Calculated properties

compound  symmetry  system  theory  remark  result
cubic CuSn3  Pm-3m  -  LDA  doubtful  density of states within about 0.2 eV of the Fermi level 0.330 states/eV per atom; mean Fermi velocity 9.651 10⁵ m/s
cubic LiNbCoAl  F-43m  -  PBEsol  -  bulk modulus 155 GPa
Pb3MoO6  C2/m  -  TM  doubtful: it includes the strain energy of another functional's geometry  formation energy -1.51 eV per atom
orthorhombic TiSSe  I2_12_12_1  +1% strain applied along the [010] axis  r2SCAN  -  mean electron effective mass 1.23 electron masses